Computed values

amorphous InGaZnO4 cooled from the melt at 270 K/ps, O atom (bonded to 2 In, 1 Ga and 1 Zn at 1.86 to 2.35 Å), melt-quench model no. 3, without defects
functional: HSE06 on r2SCAN geometries
remark: such values missed their lab check; a learned potential made the glass
¹⁷O quadrupole coupling constant (C_Q): -1.88 MHz